Calculated properties

C14H14N4O6 (space group P-1), uniaxial strain ε = +2.4% along [010] / RS-DDH / calculated smallest direct gap: 5.200 eV
Na3Mn2BiO6 (space group C2/m), at 5 GPa / PBEsol+U / calculated smallest direct gap: 1.216 eV
HfTiGe2O8 (space group Imm2), +1.5% biaxial strain in the (001) plane, other dimensions held / r2SCAN / calculated smallest direct gap: 2.043 eV
MgHg2Zn3Te6 (space group P3m1), (10-10)-plane biaxial strain: -2.4% / LDA / calculated smallest direct gap: 0.335 eV